Simulation summary

Calculations on monoclinic Ca4SbCl5 [C2/m] with r²SCAN+rVV10 with independent particles and HSE06's gap, where absorption reaches 1 per μm (remark: by direct transitions alone, 0.04 eV above the indirect gap) yield a photon energy at which absorption reaches 1 per μm of 1.89 eV. Calculations on olivine-type Ca2SnS4 with r²SCAN+rVV10 with independent particles and HSE06's gap, where absorption reaches 1 per μm yield a photon energy at which absorption reaches 1 per μm of 3.44 eV. Calculations on Li2CuNbS4 [P-42m] with r²SCAN with independent particles and HSE06's gap, where absorption reaches 1 per μm (remark: by direct transitions alone, 0.33 eV above the indirect gap) yield a photon energy at which absorption reaches 1 per μm of 3.39 eV. With r²SCAN+rVV10 with independent particles and HSE06's gap, where absorption reaches 1 per μm, we obtain for tetragonal barium dioxide (remark: 1.53 eV above the gap) a photon energy at which absorption reaches 1 per μm of 5.35 eV. Calculations on rhombohedral ZnAlSbS [R3m] with r²SCAN+rVV10 with independent particles and HSE06's gap, where absorption reaches 1 per μm (remark: 1.36 eV above the gap) yield a photon energy at which absorption reaches 1 per μm of 2.02 eV. Calculations on rhombohedral caesium iodate [R3m] (gap: HSE06, wavelength: 589, thickness: 500) with r²SCAN+rVV10 with independent particles and HSE06's gap, where absorption reaches 1 per μm yield a photon energy at which absorption reaches 1 per μm of 4.12 eV. Calculations on orthorhombic KBaSiP2 [Fmmm] (gap: HSE06, wavelength: 589, thickness: 50) with r²SCAN with independent particles and HSE06's gap, where absorption reaches 1 per μm (remark: by direct transitions alone, 0.06 eV above the indirect gap) yield a photon energy at which absorption reaches 1 per μm of 1.16 eV. With r²SCAN with independent particles and HSE06's gap, where absorption reaches 1 per μm, we obtain for orthorhombic MgTa2O3N2 [Cmcm] (remark: by direct transitions alone, 0.19 eV above the indirect gap) a photon energy at which absorption reaches 1 per μm of 3.35 eV. Calculations on cotunnite-type SnCl2 [Pnma] with r²SCAN+rVV10 with independent particles and HSE06's gap, where absorption reaches 1 per μm (remark: by direct transitions alone, 0.26 eV above the indirect gap) yield a photon energy at which absorption reaches 1 per μm of 4.16 eV. Calculations on ilmenite-type TiSnO3 [R-3] with r²SCAN with independent particles and HSE06's gap, where absorption reaches 1 per μm (remark: by direct transitions alone, 0.50 eV above the indirect gap) yield a photon energy at which absorption reaches 1 per μm of 2.68 eV. With an independent-particle absorption spectrum (r²SCAN+rVV10, shifted to HSE06's gap), we obtain for monoclinic CsAuSe3 [C2/c] (remark: by direct transitions alone, 0.35 eV above the indirect gap) a photon energy at which absorption reaches 1 per μm of 2.09 eV. With an independent-particle absorption spectrum (r²SCAN, shifted to HSE06's gap), we obtain for SiBr2 [Pnma] a photon energy at which absorption reaches 1 per μm of 2.65 eV, an electronic permittivity by independent particles of 3.85 and a calculated height of the onset of absorption above the band gap of 0.00 eV.